Calculated properties

## intact Ga–O bond near the amorphous HfO2/amorphous InGaZnO4 interface, 1.4 Å into the amorphous InGaZnO4 from interface 1, total charge 0, reaction: among the atoms of Ga-O + HF, a step that breaks Ga-O, In-O, In-O, In-O, In-F, In-O, In-O, Zn-O, Zn-O, O-Hf, O-Hf and Hf-O and forms Ga-F, Ga-O, Ga-O, Ga-O, In-O, In-O, In-O, In-O, Zn-O, O-Hf, Hf-O, Hf-O and Hf-H
HISS results
remark: one path at one site in one model; a more direct path may be much lower; may include a change elsewhere in the stack; not checked against measurements
energy of the transition state relative to the neutral site alone and HF in the gas: 0.28 eV

## MgO(100)-supported Ni_2 cluster (bare support), lowest form found, unreacted with the surface
rev-vdW-DF2 results
remark: the same calculation in r2SCAN+rVV10 missed its lab check; the program warned about an electronic state
binding energy per atom against free atoms (positive if bound): 2.37 eV

## hydroxylated hexagonal La2O3(0001), with 10.0 OH per nm², band of the bend of OH bonded to three La (mixed with the bend of OH bonded to two La; the 4th highest in wavenumber of 6 such; 5 modes per cell), 1.2 nm² cell
r²SCAN+rVV10 results
remark: such values missed their lab check in r2SCAN+rVV10; one of several forms of this termination
harmonic wavenumber (intensity-weighted mean): 622 cm-1
harmonic wavenumber with D in place of H: 467 cm-1

## MoF6 on tetragonal MoSi2(112) with Si termination
optB88-vdW//rev-vdW-DF2 results
remark: the same calculation in rev-vdW-DF2 missed its lab check on binding energies
harmonic free energy of adsorption at 10 Pa (200 °C): -1.58 eV
harmonic free energy of adsorption at 10 Pa (300 °C): -1.36 eV
harmonic free energy of adsorption at 10 Pa (400 °C): -1.15 eV

## first transition state in the aqueous cleavage of the Si-O bond of SiF-O at a corner of the cage Si4O6, whose other corners bear H (a cluster model of SiO2) by H3PO4, 3 further explicit waters, etchant at 1 mol/L, associative path; at this point: Si-O forms
B3LYP-D4/C-PCM results
Si-O distance (bond to the leaving group): 1.657 Å
magnitude of the imaginary frequency: 99 cm-1
Si-O distance (forming bond): 2.390 Å
angle between the forming bond and the bond to the leaving group: 82 degrees

## AlN(10-10) fully covered with Al-NH2 and N-H groups (one NH2 per top Al, one H per top N), C atom (in C9H24HfN3; bonded to 3 H and N; one of 3 alike) of the adsorbed product of the step N-H* + Hf(NEtMe)4 → N-Hf(NEtMe)3* + HNEtMe, coverage 1.08 per nm²
r²SCAN ΔSCF on r²SCAN+rVV10 geometries results
remark: its lab check passed, but had no case like this; the product may have lower forms
core-level C 1s binding energy (from the vacuum level of the adsorbate-free surface, calibrated to one measured line): 289.24 eV

## 0.5 ML O(3-fold hollow)/Mo(110)-(2×1), surface Mo atom (bonded to O and 10 Mo, and to N of the adsorbate; 1.2 Å below the adsorbate-free surface's top heavy atom; one of 2 alike) beside intact adsorbed N2O, coverage 0.89 per nm²
RPBE ΔSCF on r²SCAN+rVV10 geometries results
remark: at best metastable, as a reacted form is lower
core-level Mo 3d5/2 binding energy (from the Fermi level, calibrated to one measured line): 228.01 eV
core-level Mo 3d5/2 binding-energy shift (relative to the substrate's own line): 0.11 eV

## MoO2Cl2 adsorbed at the fluorinated (-111) face of monoclinic ZrO2, 18.0 F per square nanometre, coverage 0.75 per nm², intact
r²SCAN+rVV10 results
remark: not checked against measurements; the surface is metastable, as it has a lower form; a bond of the surface opens
adsorption energy (negative if bound): -1.05 eV

## 4H-SiC, vacancy–phosphorus defect pair (Vac_{C}–P_{C}), in its lowest form at each charge
DFT-r2SCAN results
remark: not checked against measurements
lowest principal value of the elastic dipole (positive if it expands the crystal) (charge +2, Fermi level at the valence band top): 7.4 eV
middle principal value of the elastic dipole (positive if it expands the crystal) (charge +2, Fermi level at the valence band top): 12.7 eV
highest principal value of the elastic dipole (positive if it expands the crystal) (charge +2, Fermi level at the valence band top): 24.4 eV

## non-crystalline Al2O3 with 7.2 surface OH groups per square nanometer, reaction O-H* + Ru(EtCp)2 → O-Ru(EtCp)* + EtCpH (Ru(EtCp)2 = bis(ethylcyclopentadienyl)ruthenium) at a full inhibitor layer of (dimethylamino)trimethylsilane (bound by SiMe3(NMe2) + H* → SiC3H9* + C2H7N; 2.7 per nm²), 1.11 nm² cell
rev-vdW-DF2//r²SCAN+rVV10 results
remark: not checked against measurements; one patch of a glass that a learned potential made; the slab has a lower form
reaction energy (from the separated reactants to the separated products): 1.99 eV

## dissociation of adsorbed CH2N into adsorbed HCN and H on Si/Ti-terminated C54 TiSi2(131) (a < b < c setting)
RPBE//rev-vdW-DF2 results
activation barrier from the adsorbed reactant: 1.25 eV

## dissociation of adsorbed NH3 into adsorbed NH2 and H on NH-precovered Ir(111) (5.8 NH per nm²), 1.03 nm² cell
harmonic transition-state theory on rev-vdW-DF2 results
remark: this method missed its lab check on clean surfaces' barriers
log10 of the forward rate constant in s⁻¹ (200 °C): 3.4
log10 of the forward rate constant in s⁻¹ (300 °C): 5.0
log10 of the forward rate constant in s⁻¹ (400 °C): 6.1
log10 of the backward rate constant in s⁻¹ (300 °C, per site at unit coverages): 7.7
log10 of the reaction probability per collision from the gas (300 °C, if the layer doesn't block it): -5.8